Calculations on Si on C's site next to Ti on Si's site in 4H-SiC in P63mc (4H polytype, charge +1, spin 1/2, on the quasi-cubic site of C and the quasi-cubic site of Si, about C3v symmetry, nucleus: Si with 3 Si at 2.19 to 2.20 Å and 1 Ti at 2.49 Å, part of the defect and with the most spin) with HSE06 yield a site spin magnetisation (Voronoi-cell integration) of 0.361 electrons, a local s-channel spin population (PAW-sphere projection) of 0.017 electrons, a p-orbital spin population in the atom's PAW sphere of 0.159 electrons and an atomic d spin population ρ_d (PAW sphere) of 0.002 electrons. Calculations on Al on the La site adjacent to F on the O site in hexagonal La2O3 in P-3m1 (charge 0, spin 1/2, on the O site with 6 La at a mean 2.73 Å, about C1 symmetry, nucleus: La with 7 O at 2.41 to 2.97 Å, 3.76 Å from the atom with the most spin) with PBEsol on HSE06 geometries (remark: the cell is far too small for this state) yield a site spin magnetisation (Voronoi-cell integration) of 0.107 electrons. With PBEsol on HSE06 geometries, we obtain for O on the P site adjacent to Te on the P site in 3C-GaP (charge +1, spin 1/2, about C1 symmetry, nucleus: P with 4 Ga at 2.34 to 2.36 Å, 2.36 Å from the atom with the most spin) (remark: this charge is never the stable one) a site spin magnetisation (Voronoi-cell integration) of 0.046 electrons. With DD-PBE0 on HSE06 geometries, we obtain for Si on the Hf site adjacent to Ti on the Hf site in monoclinic HfO2 (charge -1, spin 1/2, about C1 symmetry, nucleus: Hf with 7 O at 2.06 to 2.24 Å, 3.34 Å from the atom with the most spin) a site spin magnetisation (Voronoi-cell integration) of 0.001 electrons. Calculations on Ta on Al's site in α-Al2O3 in R-3c (charge +1, spin 1/2, about C1 symmetry, nucleus: Ta with 6 O at 1.91 to 2.09 Å, part of the defect and with the most spin) with PBEsol on HSE06 geometries yield a site spin magnetisation (Voronoi-cell integration) of 0.681 electrons. With r2SCAN on HSE06 geometries, we obtain for Os on the Zr site in monoclinic ZrO2 in P2_1/c (charge +1, spin 3/2, about C1 symmetry, nucleus: Zr with 7 O at 2.04 to 2.25 Å, 3.22 Å from the atom with the most spin) a site spin magnetisation (Voronoi-cell integration) of 0.004 electrons. Calculations on an As-on-Ga antisite defect adjacent to a Ga-on-As antisite defect in cubic GaAs (charge -1, spin 1/2, about C3v symmetry, nucleus: Ga with 4 As at 2.44 to 2.46 Å, 2.46 Å from the atom with the most spin, mean of 6 alike) with PBEsol on HSE06 geometries (remark: this charge is never the stable one) yield a site spin magnetisation (Voronoi-cell integration) of 0.017 electrons. With PBEsol on HSE06 geometries, we obtain for Mn on the Ga site adjacent to the F interstitial in hexagonal GaN (charge -1, spin 2, about Cs symmetry, nucleus: Mn with 1 F at 1.82 Å and 4 N at 1.95 to 2.08 Å, part of the defect and with the most spin) a site spin magnetisation (Voronoi-cell integration) of 3.545 electrons.